Calculated properties

crystal  symmetry  system  functional  remark  result
NaLaTe2  R-3m  -  PET-OMat-S (machine-learned potential)  -  min. optical phonon freq. at Γ (imag. as negative) 84.19 cm⁻¹; average κL at 300 K 1.455 W m-1 K-1; basal-plane (⊥ c) lattice thermal conductivity at T = 300 K 1.809 W m-1 K-1; c-axis κ_lat at 300 K 0.748 W m-1 K-1; directionally averaged lattice thermal conductivity at 300 K without isotope scattering 1.467 W m-1 K-1
Y2ScRh3Ni3In3  Imm2  +0.5% biaxial strain in the (010) plane  PBEsol  -  min. optical phonon freq. at Γ (imag. as negative) 55.04 cm⁻¹
ZrTe2S6  C2/m  -  r2SCAN+D3(BJ)  -  distance from zirconium to the closest atom in its first coordination shell 2.569 Å; longest Zr bond length in the first coordination shell 2.589 Å
MgMnNi4Au2N2  I4/mmm  -  r2SCAN  not the ground state  magnetic moment per atom 0.37 μB/atom
chalcopyrite magnesium germanium phosphide  -  sheared by +1.5% between the [100] and [001] axes  HSE06  -  min. optical phonon freq. at Γ (imag. as negative) 115.0 cm⁻¹
Mo2Ge  P-3m1  -  HSE06  -  DOS near EF (about ±0.2 eV) 0.613 states/eV per atom; average band velocity magnitude at EF 6.201 10⁵ m/s
BaSrScAsO6  F-43m  -  LDA  -  mean atomic volume 12.0 A^3/atom
Ti2NiAg  Fm-3m  in the Sc2NiAg lattice  OFR2  -  DOS near EF (about ±0.2 eV) 1.145 states/eV per atom; average band velocity magnitude at EF 2.495 10⁵ m/s; spin polarization ratio near the Fermi energy 24.06 %; maximum local spin moment 0.753 μ_B